Computed values

The reaction Si-O + H2O → Si-OH + H-O of one molecule with one Si-O bond in Si27C18O45H54 supercell representing low-k OSG (SiCOH) with 2 terminal methyls per 3 Si (at one 1.64 Å bond selected for a low product energy, attacked Si coordinated by 3 O and 1 C, leaving O by 2 Si, Si–O–Si angle 140°) was studied in r²SCAN+rVV10 (remark: not checked against measurements; the glass is a bond-switching model), where its energy of the molecular precursor state relative to the gas-phase molecule plus the empty glass equals -0.40 eV.
The reaction Si-C + NH3 → Si-NH2 + H-C of one molecule with one Si-C bond in hydrogenated amorphous SiCN with 39 atomic percent hydrogen (simulated as Si36N22C28H54) (a single typical 1.9 Å bond between the attacked Si (bound to 1 N, 3 C) and the leaving C (bound to 1 H, 3 Si, angles to the bond 104°, 110°, 121°)) was studied in PBE0-D3(BJ) on r²SCAN+rVV10 geometries (remark: not checked against measurements; the glass is a bond-switching model), where its energy of the molecular precursor state relative to the gas-phase molecule plus the empty glass equals 0.07 eV.